{"formula": "Nb2O3Se", "sg": "#156", "case": "Ta on the Nb site (3-fold site), under -3% of biaxial strain in the (0001) plane (on the ordered crystal's own axes), 25% Ta", "xc": "PBE+D3(BJ)", "remark": "doubtful", "density of states N(E) averaged over approximately EF ± 0.4 eV [states/eV per atom]": 0.768}
{"formula": "AlIr", "sg": "#166", "case": "neutral interstitial H atom, 32-atom cell", "xc": "BLYP", "density of states N(E) averaged over approximately EF ± 0.4 eV [states/eV per atom]": 0.501}
{"formula": "TiP-type ZrAs", "sg": "#194", "case": "P on the As site (site 1 of 2), 25% P", "xc": "DFT-r2SCAN", "density of states N(E) averaged over approximately EF ± 0.4 eV [states/eV per atom]": 0.316}
{"formula": "TiMoC2", "sg": "#166", "case": "B on the C site, 1 in 14", "xc": "DFT-r2SCAN", "density of states N(E) averaged over approximately EF ± 0.4 eV [states/eV per atom]": 0.335}
{"formula": "HfZrTiN3", "sg": "#156", "case": "C on the N site (next to 3 Ti and 3 Zr), 1 in 12", "xc": "LAK", "density of states N(E) averaged over approximately EF ± 0.4 eV [states/eV per atom]": 0.315}
{"formula": "ScHf5", "sg": "#189", "case": "Nb on the Sc site, 1 in 6", "xc": "DFT-PBEsol", "density of states N(E) averaged over approximately EF ± 0.4 eV [states/eV per atom]": 0.872}
{"formula": "Si7CGe6", "sg": "R3m", "case": "neutral Si vacancy (site 3 of 7), 42-atom cell", "xc": "GFN1-xTB (tight binding)", "density of states N(E) averaged over approximately EF ± 0.4 eV [states/eV per atom]": 0.313}
{"formula": "WC-type MoC", "case": "neutral interstitial N atom, 36-atom cell", "xc": "DFT-r2SCAN", "density of states N(E) averaged over approximately EF ± 0.4 eV [states/eV per atom]": 0.208}
{"formula": "HfZr2CN2", "sg": "#44", "xc": "revPBE", "density of states N(E) averaged over approximately EF ± 0.4 eV [states/eV per atom]": 0.279}
{"formula": "TiHfCN", "sg": "#166", "xc": "DFT-PBEsol", "density of states N(E) averaged over approximately EF ± 0.4 eV [states/eV per atom]": 0.307}
{"formula": "HfTiGe2Si2", "sg": "F222", "case": "Sc substituting for Hf, 25% Sc", "xc": "DFT-PBEsol", "density of states N(E) averaged over approximately EF ± 0.4 eV [states/eV per atom]": 0.377}
{"formula": "CuGaS2", "sg": "#31", "xc": "PBEsol+D3(BJ)+SOC", "density of states N(E) averaged over approximately EF ± 0.4 eV [states/eV per atom]": 0.053}
{"formula": "SnSi3", "sg": "I-42d", "xc": "LAK", "density of states N(E) averaged over approximately EF ± 0.4 eV [states/eV per atom]": 0.388}
{"formula": "PdCd3", "sg": "#221", "case": "neutral Cd self-interstitial, 32-atom cell", "xc": "DFT-r2SCAN", "density of states N(E) averaged over approximately EF ± 0.4 eV [states/eV per atom]": 0.282}
{"formula": "cubic perovskite BaNbO3", "xc": "DFT-PBE", "remark": "doubtful", "density of states N(E) averaged over approximately EF ± 0.4 eV [states/eV per atom]": 0.270}
{"formula": "TiV2MoO8", "sg": "P-1", "xc": "DFT-PBEsol", "density of states N(E) averaged over approximately EF ± 0.4 eV [states/eV per atom]": 0.541, "spin polarization near the Fermi level [%]": 46.41, "largest local magnetic moment (spin contribution) [Bohr magnetons]": 0.974}
{"formula": "HfTaSe3Te", "sg": "#6", "xc": "PBE+D3(BJ)", "density of states N(E) averaged over approximately EF ± 0.4 eV [states/eV per atom]": 0.410}
{"formula": "Cu4SbAs", "sg": "#99", "case": "P on the As site, 1 in 4", "xc": "DFT-PBE", "density of states N(E) averaged over approximately EF ± 0.4 eV [states/eV per atom]": 0.316}
{"formula": "Na6ZnSn2", "sg": "C2/m", "case": "Sb substituting for Sn, 25% Sb", "xc": "MS2", "density of states N(E) averaged over approximately EF ± 0.4 eV [states/eV per atom]": 0.223}
{"formula": "C15 CaIr2", "sg": "Fd-3m", "case": "Pt substituting for Ir, 1 in 16", "xc": "DFT-PBE", "density of states N(E) averaged over approximately EF ± 0.4 eV [states/eV per atom]": 0.832}
{"formula": "Ti3PtSi4", "sg": "#6", "case": "neutral interstitial B atom, 32-atom cell", "xc": "DFT-r2SCAN", "density of states N(E) averaged over approximately EF ± 0.4 eV [states/eV per atom]": 0.482}
{"formula": "Ta2AsP", "sg": "#44", "case": "neutral antisite P on the As sublattice, 36-atom cell", "xc": "SCAN", "density of states N(E) averaged over approximately EF ± 0.4 eV [states/eV per atom]": 0.173}
{"formula": "Hf", "sg": "Cmcm", "case": "under +0.75% of biaxial strain in the (10-10) plane", "xc": "DFT-r2SCAN", "density of states N(E) averaged over approximately EF ± 0.4 eV [states/eV per atom]": 0.765}
{"formula": "W3Al", "sg": "#71", "xc": "r2SCAN+rVV10", "density of states N(E) averaged over approximately EF ± 0.4 eV [states/eV per atom]": 0.575}
{"formula": "CoNiSi4", "sg": "#166", "case": "As on the Si site (10-fold site), 25% As", "xc": "DFT-PBE", "density of states N(E) averaged over approximately EF ± 0.4 eV [states/eV per atom]": 0.343}
{"formula": "Ta3CN2", "sg": "R32", "case": "neutral N vacancy, 24-atom cell", "xc": "DFT-PBEsol", "density of states N(E) averaged over approximately EF ± 0.4 eV [states/eV per atom]": 0.412}
{"formula": "α-Ga", "case": "substitutional Al, 1 in 32", "xc": "DFT-PBEsol", "remark": "doubtful", "density of states N(E) averaged over approximately EF ± 0.4 eV [states/eV per atom]": 0.223}
{"formula": "Y5Si3", "sg": "P63/mcm", "case": "Bi substituting for Si, 16.7% Bi", "xc": "DFT-PBEsol", "density of states N(E) averaged over approximately EF ± 0.4 eV [states/eV per atom]": 0.689}
{"formula": "W2MoReS8", "sg": "#6", "xc": "DFT-PBEsol", "remark": "doubtful", "density of states N(E) averaged over approximately EF ± 0.4 eV [states/eV per atom]": 0.326}
{"formula": "FeCo4Ni", "sg": "#156", "case": "Ga on the Co site (site 4 of 4), under +1% of biaxial strain in the (0001) plane, 6.25% Ga", "xc": "PW91", "density of states N(E) averaged over approximately EF ± 0.4 eV [states/eV per atom]": 1.026, "spin polarization near the Fermi level [%]": -52.05, "total spin magnetic moment of the cell [Bohr magnetons]": 35.36, "largest local magnetic moment (spin contribution) [Bohr magnetons]": 2.443}
{"formula": "TiWN", "sg": "#156", "case": "Mo on the W site, 1 in 9", "xc": "DFT-PBE", "density of states N(E) averaged over approximately EF ± 0.4 eV [states/eV per atom]": 0.433}
{"formula": "TaRuN", "sg": "#129", "case": "As on the N site, 1 in 8", "xc": "DFT-r2SCAN", "density of states N(E) averaged over approximately EF ± 0.4 eV [states/eV per atom]": 0.523}